Co-Pt compound Co5Pt in #65
functional: SevenNet-0 (machine-learned potential)
isotropic shear modulus μ (Hill approximation): 58.06 GPa
Hill-averaged Young's modulus: 159.8 GPa
νH: 0.376
longitudinal acoustic velocity (polycrystalline average): 5.027 km/s
polycrystalline transverse sound velocity: 2.239 km/s
Debye temperature from elastic wave velocities: 331.3 K

Mo-Al compound MoAl4 in #87
functional: HISS+SOC
calculated electronic band gap: 0.0 eV

Sr2Ge in Fm-3m, -1% uniaxial strain along [111]
functional: r²SCAN
a-axis length: 7.638 Å
D_calc: 3.696 g/cm³
mean nearest-neighbor separation: 3.284 Å
minimum first-shell coordination distance d_min of Ge: 3.284 Å
longest Ge bond length in the first coordination shell: 3.315 Å
mean transverse strain ε_trans: 0.289 %

K2GaF5 in P4/mmm
functional: PET-MAD-S 1.6 (machine-learned potential)
atomic volume: 17 Å³ per atom

Cr-Ni compound CrNi5 in #123
functional: r²SCAN
density of states N(E) averaged over approximately EF ± 0.4 eV: 1.148 states/eV per atom
spin polarization near the Fermi level: -40.61 %
largest local magnetic moment (spin contribution): 0.833 μB

zirconium molybdenum nitride Zr2Mo3N5 in #187
functional: GGA-PBEsol
bulk modulus K: 313 GPa

NaBa2AgBr6 in R3, at 0.5 GPa
functional: r²SCAN
volume change: -3.054 %

Ca2H2BrI in #99
functional: HSE
elastic tensor component C13: 3.03 GPa
elastic tensor component C33: 4.14 GPa
elastic tensor component C44: 2.80 GPa
νH: 0.188
longitudinal acoustic velocity (polycrystalline average): 2.641 km/s
polycrystalline transverse sound velocity: 1.637 km/s